DFT results

compound	space group	case	method	remark	result
reaction of H₃PO₄ with the hafnium silicate model compound HfF₃-OSi(OH)₃ to break the Hf–O bond under aqueous conditions	-	explicit solvation by 3 further H2O, 1 mol dm⁻³ etchant, mechanism in which the metal first coordinates the new ligand	PBE0-D3(BJ)/SMD//B3LYP-D4	this method missed its lab check; includes the metal's uptake of water; the metal may hold too few waters; forms with a further bridge, which can be much lower, were left out	Gibbs energy of the fourth transition state relative to the separated reactants (Hf-O breaks, 25 °C) -46.7 kJ/mol
a shorted capacitor of monoclinic (P21/c) Hf0.5Zr0.5O2 (001) between N-ended TiN(111) electrodes	-	8 cation planes thick, ordered alloy, clamped to the polar phase's lattice, twofold axis a along the polar phase's long axis, rock-salt TiN strained to fit the film, abrupt single-domain model, at the wider of its two interfaces	r²SCAN+rVV10	not checked against measurements; an electrode reconstructed; the film reconstructed here	distance from the film's outermost cations to the electrode's first plane 3.42 Å; buckling of the electrode's first plane 0.16 Å; Bader charge of the nearer half of the electrode -0.23 e/nm²; mean Bader charge of the film's outermost O -1.27 e; greatest height of the film's O beyond its outermost cations 1.01 Å
calcium and titanium co-doped AlN, hexagonal BN-like polymorph with planarity enforced, 16.7% and 16.7% of cation sites respectively	-	on a wurtzite-phase (0001) template at +1% epitaxial strain, single quasirandom Al₃₂Ca₈Ti₈N₄₈ supercell	DFT-PBEsol	not checked against measurements	lattice constant a 3.287 Å; lattice constant c 4.475 Å
wurtzite AlN co-doped with Ca (16.7% of cation sites) and Zr (16.7% of cation sites)	-	(0001) layer, +1% biaxial strain, one quasi-random Al₃₂Ca₈Zr₈N₄₈ structure, lowest polarization-inversion path found with no constraint on the path, 48 formula units	DFT (LDA)	not checked against measurements	switching barrier 39.2 meV per formula unit
F segregated to the coincidence interface between Cu(111) and C-terminated 3C-SiC(1̄1̄1̄)	-	one solute atom per 0.72 nm², with SiC strained -1.4% and -1.4% to fit a 13:9 surface-cell match at 13.9° rotation	DFT-r2SCAN	not checked against measurements; an idealized interface, with no sites tried inside the SiC; includes a transfer of charge that parted faces wouldn't have	free-surface segregation energy from a substitutional site in bulk Cu (negative if bound) (solute on the SiC fracture surface) -2.47 eV
Si₀.₅Ge₀.₅(100)-(2×1):Cl with one Cl per dimer atom	-	C atom (in CH3; bonded to 3 H, and to Si of the surface) of reacted AlMe3 (split into C2H6AlCl (with Cl from the slab, on Cl) and CH3 (on Si)), adsorbed at a surface density of 0.82 × 10¹⁴ per cm²	PBEsol ΔSCF on r²SCAN+rVV10 geometries	not checked against measurements; one random arrangement of the alloy; other products may be lower	core-level C 1s binding-energy shift (relative to C bonded to 3 H and Al in gaseous AlMe3) -0.38 eV
Rh1 Si1	Pnma	solute V atoms, chemical-potential range limited by precipitation of the pure elements or by vacancies forming spontaneously, without other compounds as competing phases	RPBE on r²SCAN geometries	the same calculation in r2SCAN missed its lab check; this route is in doubt	equilibrium activation energy of diffusion by Rh vacancies, from its most stable site (Rh-rich) 6.15 eV; equilibrium activation energy of diffusion by Rh vacancies, from its most stable site (Si-rich) 3.61 eV
Si diffusion along the (112̄4)[11̄00] symmetric tilt grain boundary in hcp Ru	-	-	DFT-PBEsol	the same calculation in r2SCAN missed its lab check	energy of the substitutional Si above the most stable state of Si there 0.01 eV; energy of the pair of substitutional Si and a vacancy on Ru sites above the most stable state of Si there 1.43 eV; energy of the Si interstitial or interstitialcy above the most stable state of Si there 0.00 eV
Ni2 Si1	Pnma	rhenium diffusion by exchange with a vacancy, at a Ni lattice site with a paired Ni vacancy, cell axes ordered b < a < c, rich limits bounded by the pure elements or by spontaneously forming vacancies, no competing compounds included	DFT-r2SCAN	this method missed its lab check; diffusion in real samples may be far faster	activation energy of diffusion with equilibrium vacancies (Ni-rich) 2.84 eV; activation energy of diffusion with equilibrium vacancies (Si-rich) 2.05 eV
amorphous In-Ga-Zn oxide (In:Ga:Zn = 1:3:6)	-	O atom (neighbours Ga at 1.90 Å (which has 4 O), Zn at 1.97 Å (4 O), Zn at 2.02 Å (4 O), Zn at 2.09 Å (4 O); 1.88 Å from the defect) at an O vacancy (charge +2; the missing O was bonded to 1 Ga and 2 Zn; nearest metals Zn at 1.8 Å, Ga at 2.4 Å, Zn at 2.5 Å, Zn at 2.7 Å and Ga at 2.8 Å)	HSE06 on r²SCAN geometries	such values missed their lab check; a learned potential made the glass; includes a lasting rearrangement of the glass; the sign means little, as η is near 1	quadrupole coupling C_Q of ¹⁷O -2.90 MHz; field-gradient asymmetry η 0.77
Re-substituted 2H-MoTe₂ (P63/mmc, 12.5% of the Mo sublattice, 1.6×10²¹ dopants/cm³)	-	3D bulk layered phase, charge-neutral ordered dopants, undoped r2SCAN+rVV10 cell, mm2 dopant site, no spin-orbit	r²SCAN on r²SCAN+rVV10 geometries	not checked against measurements; another form is close in energy, and other methods may prefer it	shift of the valence band edge on doping (aligned at the host's cores) -0.072 eV; spectral weight kept by the valence band edge 95 %; share of the valence band edge on Re 6.8 %; spin splitting of the valence band edge (minority minus majority) 0.079 eV
reaction Cu(hfac)2(g) + 4 Al(CH3)3(g) → CuAl2(s) + 2 Al(hfac)(CH3)2(g) + 8/3 CH3CCH(g) + 20/3 H2(g)	-	hfac: hexafluoroacetylacetonate	optB88-vdW//rev-vdW-DF2	this method missed its lab check, putting depositions too far uphill	electronic reaction energy 2.31 eV; reaction free energy with each gas at 1 bar (200 °C) -1.77 eV; reaction free energy with each gas at 1 bar (300 °C) -2.41 eV; reaction free energy with each gas at 1 bar (400 °C) -3.06 eV
cluster-model (Si10, H-capped, (100)-like) edge Si(OH)₂-Si bond under oxidation by H₂O₂ with F⁻ in aqueous solution	-	stepwise oxidation by 1 molar preassociated etchant with 3 added explicit waters	r²SCAN-D4/SMD//B3LYP-D4	this method missed its lab check	Gibbs energy of the product complex relative to the separated reactants (25 °C) -506.8 kJ/mol
amorphous In-Zn oxide (In:Zn = 1:5)	-	Zn atom (bonded to 4 O; 3.76 Å from the defect) at interstitial H (charge -1; as a hydroxyl; nearest metals Zn at 2.4 Å, Zn at 2.5 Å, Zn at 2.7 Å, Zn at 2.8 Å and Zn at 2.8 Å)	DFT-r2SCAN	not checked against measurements; a learned potential made the glass; it may ionize in a larger cell; metals trap two of the electrons, and in HSE06 such forms are almost never as stable as charge +1; without the cell's charged background, about 0.2 eV higher per unit of positive charge; with the core hole its sign may differ	initial-state Zn 1s binding-energy shift (relative to its element's mean in the defect-free film) 0.04 eV; initial-state Zn 1s binding-energy shift (relative to the same atom without the defect) -0.01 eV
Si (Fd-3m) substitutionally doped with 1.5×10²¹ cm⁻³ V (3.12 at.%)	-	neutral dopants arranged periodically, fixed undoped r2SCAN cell, without spin-orbit interaction	TASK on r²SCAN geometries	not checked against measurements; its carriers are neither clearly free nor bound	shift of the conduction band edge on doping (aligned at the host's cores) 0.112 eV; spectral weight kept by the conduction band edge 51 %; share of the conduction band edge on V 20 %; spin splitting of the conduction band edge (minority minus majority) 0.019 eV
wurtzite ZnO containing 8.33 at.% cadmium relative to total cations	-	film orientation (0001), -3% biaxial strain, Zn₄₄Cd₄O₄₈ simulation cell, one quasi-random structure	r²SCAN+rVV10	-	effective coordination number of Zn 4.0; mean bond length of Zn 1.952 Å; effective coordination number of Cd 4.0; mean bond length of Cd 2.148 Å; effective coordination number of O 3.9; mean bond length of O 1.960 Å